Zn₄AgHf (P4/mmm, no. 123)
functional: r2SCAN
formation energy from the elements: -0.11 eV atom⁻¹

Cu₂LaRbAs₂ (P-3m1, no. 164)
functional: r2SCAN
formation energy from the elements: -0.81 eV atom⁻¹